Simulation summary

Q: What does r2SCAN meta-GGA give for a V_Sn^0 center (site 2 of 3) in Sn5STe4 in C2/m, #12 (30-atom simulation cell, with respect to the elemental phases) (remark: doubtful: the cells may differ in a second way, such as a distortion that only some of them made, so their differences needn't come from the stated change)?
A: The formation energy is 0.32 eV.

Q: What does vdW-DF3-opt1 give for a Pb_i^0 center in PbGe3 in P-4m2, #115 (32-atom supercell, Ge-rich conditions) (remark: doubtful: it includes the strain energy of another functional's geometry)?
A: The formation energy is 0.35 eV.

Q: What does r2SCAN meta-GGA give for a V_Hf^0 center in Hf4SnGe in P4/mcc, #124 (24-atom simulation cell, with respect to the elemental phases)?
A: The formation energy is 3.81 eV.

Q: What does r2SCAN+rVV10 give for a neutral Co vacancy in Mo2CoNi in I4/mmm (32-atom cell, from the pure elements) (remark: doubtful: it includes the strain energy of another functional's geometry)?
A: The formation energy is 2.25 eV.

Q: What does PET-MAD-S 1.6 (machine-learned potential) give for a neutral Sc vacancy (site 1 of 3) in Sc5Te8 in C2/m (26-atom cell, Sc-rich)?
A: The formation energy is 6.08 eV.

Task: estimate the r2SCAN+D4 result for a neutral B-on-Al antisite (site 1 of 2) in InAl2B2As5 in P1 (30-atom cell, from the pure elements).
Answer: formation energy 1.71 eV

Q: What does r2SCAN+SOC give for a V_Sr^0 center in Ba8Sr2Ca in P-1, #2 (33-atom simulation cell, with respect to the elemental phases) (remark: doubtful: it includes the strain energy of another functional's geometry)?
A: The formation energy is 1.10 eV.

Q: What does PET-MAD-S 1.6 (machine-learned potential) give for a Cu_i^0 center in Ca2CuN2 in I4/mmm, #139 (25-atom simulation cell, with respect to the elemental phases)?
A: The formation energy is 1.15 eV.

Task: estimate the BLYP result for a V_Ga^0 center in GaAl3Sb4 in Pm, #6 (32-atom simulation cell, with respect to the elemental phases) (remark: doubtful: it includes the strain energy of another functional's geometry).
Answer: formation energy 1.92 eV

Task: estimate the DFT (PBEsol) result for a neutral H interstitial in NbCuAl in I4mm (27-atom cell, from the pure elements).
Answer: formation energy -0.10 eV

Task: estimate the r2SCAN meta-GGA result for a V_Hf^0 center (site 1 of 2) in TiHf2NbO8 in Cmm2, #35 (24-atom simulation cell, with respect to the elemental phases) (remark: doubtful).
Answer: formation energy 10.57 eV

Task: estimate the r2SCAN meta-GGA result for a Cu_Hf^0 center in HfCuZn in P-6m2, #187 (36-atom simulation cell, with respect to the elemental phases).
Answer: formation energy 1.27 eV

Q: What does PET-OMAD-S (machine-learned potential) give for a neutral Hf vacancy in HfPtPd2 in Cmcm (32-atom cell, from the pure elements)?
A: The formation energy is 4.99 eV.

Q: What does HSE06 hybrid DFT give for a V_Ge^0 center (site 6 of 6) in Ge6STe5 in P1, #1 (24-atom simulation cell, with respect to the elemental phases) (remark: doubtful: it includes the strain energy of another functional's geometry)?
A: The formation energy is 0.20 eV.

Q: What does r2SCAN+SOC give for a Te_i^0 center in La2AsTe in P4/mmm, #123 (32-atom simulation cell, with respect to the elemental phases) (remark: doubtful: it includes the strain energy of another functional's geometry)?
A: The formation energy is 1.08 eV.

Q: What does SevenNet-0 (machine-learned potential) give for a neutral Gd vacancy (site 2 of 4) in Gd2Ge2O7 in P1 (44-atom cell, from the pure elements)?
A: The formation energy is 13.09 eV.

Q: What does HSE06 hybrid DFT give for a neutral Mo vacancy (site 1 of 2) in Nb2Mo3N5 in P-6m2 (40-atom cell, from the pure elements) (remark: doubtful: it includes the strain energy of another functional's geometry)?
A: The formation energy is -0.34 eV.

Task: estimate the HSE06 hybrid DFT result for a V_Ru^0 center in RuSn in Pm-3m, #221 (32-atom supercell, Sn-rich conditions) (remark: doubtful: it includes the strain energy of another functional's geometry).
Answer: formation energy 0.49 eV

Task: estimate the DFT (PBEsol) result for a neutral Mn-on-Ni antisite (next to 4 Fe and 8 Ni) in MnFe2PtNi12 in I4/mmm (32-atom cell, from the pure elements).
Answer: formation energy 0.46 eV

Task: estimate the r2SCAN+SOC result for a V_In^0 center in BaAg2InSe4 in I-42m, #121 (32-atom simulation cell, with respect to the elemental phases) (remark: doubtful: it includes the strain energy of another functional's geometry).
Answer: formation energy 4.25 eV

Q: What does r2SCAN meta-GGA give for a neutral H interstitial in Hf10PtSb5 in C2 (32-atom cell, from the pure elements)?
A: The formation energy is -0.70 eV.

Q: What does r2SCAN+SOC give for a Sc_Pt^0 center in BaSc2Pt2 in I4/mmm, #139 (25-atom simulation cell, with respect to the elemental phases) (remark: doubtful: it includes the strain energy of another functional's geometry)?
A: The formation energy is 4.15 eV.

Task: estimate the PET-MAD-S 1.6 (machine-learned potential) result for a V_Zr^0 center in ZrTa2Nb3 in P4/mmm, #123 (24-atom simulation cell, with respect to the elemental phases).
Answer: formation energy 2.97 eV

Q: What does HSE06 hybrid DFT give for a H_i^0 center in PtNiCuAl in Pmmm, #47 (32-atom simulation cell, with respect to the elemental phases) (remark: doubtful: it includes the strain energy of another functional's geometry)?
A: The formation energy is 0.14 eV.